Calculated properties

Crystal & Space group & Functional & Density [g/cm³] & Energy above competing phases [meV/atom] \\
\hline
Ni$_2$(TeO$_3$)Cl$_2$ & P2$_1$/m & r2SCAN+U+rVV10 & 4.69 & 18 \\